Calculated properties

r²SCAN+D3(BJ) run on Hf2Zr2TaSe10 in P-3m1, neutral Hf interstitial, 45-atom cell finished: D(E) averaged from about 0.4 eV below to about 0.4 eV above E_F = 0.333 states/eV per atom
PBE0 run on SrGe2O5 in C2/c, In substituting for Ge (6-fold site), 1 in 8 (remark: doubtful: the run may have ended in a false, metastable or unconverged electronic or spin state) finished: computed largest E_g near the Fermi energy = 3.364 eV, computed energy gap between occupied and unoccupied states = 0.000 eV, highest spin magnetic moment among all atomic sites = 0.302 Bohr magnetons
DFT-HSE06 run on LaPtAlSi2(100) in I4mm, #107, film thickness 6.5 Å finished: computed VBM–CBM gap = 0.0 eV
DFT-r2SCAN run on Ga5Al2N5P2 in P1, #1, neutral Al monovacancy (4-fold site), supercell size: 28 atoms (remark: doubtful: the result may have an error that comes from the set-up or the analysis) finished: average outward displacement of the defect's nearest neighbors = 0.231 Å
r²SCAN+D3(BJ) run on USeO5 in P21/m, #11, 2D sheet, 2L finished: electron affinity = 5.0 eV
rMS-RPBEl run on Rh7In3(110) in C2/m, #12, film thickness 7.7 Å finished: D(E) averaged from about 0.2 eV below to about 0.2 eV above E_F = 0.992 states/eV per atom
DFT-PBEsol run on Zr6AuSn in Pm-3, #200, substitutional Cd on the Sn site, 1/4 substitution finished: D(E) averaged from about 0.4 eV below to about 0.4 eV above E_F = 0.864 states/eV per atom
PET-OMat-S (machine-learned potential) run on DyRu3B2 in P6/mmm, C substituting for B, 1 in 12 finished: energy of substitution = 1.0 eV
DFT-HSE06 run on Mg5RhAg in P4/mmm, #123, substitutional Ni on the Rh site, 1/4 substitution finished: D(E) averaged from about 0.4 eV below to about 0.4 eV above E_F = 0.366 states/eV per atom
r²SCAN+D3(BJ) run on In3Si3PTe8 in P1, #1, closely spaced dopants finished: shortest P···P pair distance d_min = 3.815 Å
DFT-PBEsol run on Ti7Bi in I4/mmm, Mn substituting for Ti (next to 4 Bi and 8 Ti), 1 in 28 (remark: doubtful: it relaxed to a cell whose proportions differ from the given one's by over 8%) finished: energy of substitution = 0.6 eV
DFT (LDA) run on Ca2PtAs2, (001) film, about 10 Å thick (on the ordered crystal's own axes), with Sb for the outermost As finished: electron work function = 4.8 eV
PBEsol+DMFT run on zinc-blende AlN, substitutional Mn on the Al site, 1/27 substitution finished: max. long-lived d moment (PM state) = 3.781 Bohr magnetons, maximum short-time (τ = 0) d-shell moment = 3.891 Bohr magnetons
DFT-PBEsol run on Sc3RuGa2Al3 in P-62m, #189 finished: D(E) averaged from about 0.4 eV below to about 0.4 eV above E_F = 0.571 states/eV per atom, modulus of rigidity (Hill average) = 68.24 GPa, isotropic Young's modulus in the Voigt–Reuss–Hill (VRH) scheme = 168.5 GPa, elastic constant C11 = 181.1 GPa, elastic constant C12 = 58.65 GPa, elastic constant C13 = 73.22 GPa
DFT-HSE06 run on AmOCl in P4/nmm, (100) surface, 7.9 Å film finished: highest spin magnetic moment among all atomic sites = 5.368 Bohr magnetons
SOGGA11 run on TiMo3Se7Te in P1, #1, neutral Mo-on-Se antisite (site 2 of 7), supercell size: 24 atoms (remark: doubtful: the cells may differ in a second way, such as a distortion that only some of them made, so their differences needn't come from the stated change) finished: D(E) averaged from about 0.4 eV below to about 0.4 eV above E_F = 0.312 states/eV per atom
DFT-PBEsol run on Fe6SiGe2(10-10) in P-62m, #189, film thickness 5.6 Å finished: average nearest-neighbor distance = 2.338 Å, film thickness (nucleus to nucleus) = 4.008 Å, separation of the closest pair of atoms = 2.248 Å
DFT-HSE06 run on RhPt8Pd2 in C2/m, (001) surface, 17.8 Å film finished: electron work function = 5.1 eV
HISS run on In3GaAs4 in Cm, #8, substitutional Pb on the Ga site (site 1 of 2), 1/6 substitution finished: computed energy gap between occupied and unoccupied states = 0.000 eV
HISS run on TiCuAl2(11-20) in R-3m, #166, film thickness 5.6 Å finished: computed VBM–CBM gap = 0.0 eV
DFT-r2SCAN run on CaZn3In4N4 in I4mm, #107 (remark: doubtful) finished: D(E) averaged from about 0.4 eV below to about 0.4 eV above E_F = 0.390 states/eV per atom
SCAN run on BaIrPtO6 in P312, #149 (remark: doubtful: it includes the strain energy of another functional's geometry) finished: formation energy from the elements = -1.4 eV per atom
BEEF-vdW run on Co3Cu2 in Cm, neutral N interstitial, 30-atom cell (remark: doubtful) finished: total spin moment per cell = 26.65 Bohr magnetons
DFT-HSE06 run on Li4ZnN2(11-20) in R-3m, #166, film thickness 9.0 Å finished: ionisation energy = 4.5 eV
DFT-HSE06 run on KGeF3, (100) slab, slab thickness of about 14 Å, indexed in the ordered cell, K atoms nearest the surface replaced with Cs finished: computed lowest direct band-gap energy E_dir = 4.493 eV
DFT-PBEsol run on Y4Ga3Al in Pmm2, #25, neutral Al-on-Y antisite (next to 2 Al and 5 Ga), 32-atom host supercell, chemical potentials taken from the elemental phases finished: formation energy E_f = 1.6 eV
DFT-r2SCAN run on In5GaAl2As8 in Pm, #6, neutral In monovacancy (site 5 of 5), supercell size: 32 atoms finished: average outward displacement of the defect's nearest neighbors = -0.297 Å, maximum displacement of a host atom from its unrelaxed position = 0.361 Å
PET-MAD-S 1.6 (machine-learned potential) run on La2NiCuGe2 in P-6m2, #187, substitutional Zr on the La site, 1/8 substitution finished: energy of substitution = 0.8 eV
DFT-PBEsol run on YAgSnTe3 in P21/m, #11 finished: formation energy from the elements = -0.7 eV per atom
AM05 run on HfNbTi2O8 in Cmmm, #65 finished: D(E) averaged from about 0.4 eV below to about 0.4 eV above E_F = 0.520 states/eV per atom, highest spin magnetic moment among all atomic sites = 0.015 Bohr magnetons
DFT (LDA) run on Sr2PtNiO6 in R-3, #148 finished: D(E) averaged from about 0.2 eV below to about 0.2 eV above E_F = 0.605 states/eV per atom
vdW-DF2 run on La3Ag2Zn(110) in P4/mmm, #123, film thickness 10.6 Å finished: electron work function = 3.3 eV